Crystal	Symmetry	System	Method	Vacuum work function [eV]
BaPt₂B₂(102) surface	I4/mmm	-	DFT (LDA)	4.10
Zr₃N₂(0001) surface	R3̄m	-	DFT-PBEsol	4.51
Ni₃GaB(310) surface	Pm3̄m	treated as non-magnetic	DFT (r2SCAN)	4.93
ZrOsSb(100) surface	F4̄3m	-	DFT (r2SCAN)	3.70
half-Heusler TaIrSn(110) surface	-	-	r²SCAN+rVV10	4.60
CoGe₂(201) surface	Cmce	treated as non-magnetic	DFT (r2SCAN)	4.77
ScGeO(001) surface	P4/nmm	-	DFT-PBEsol	4.85
HgCd₂(101̄3) surface	P6₃/mmc	-	r²SCAN+rVV10	4.20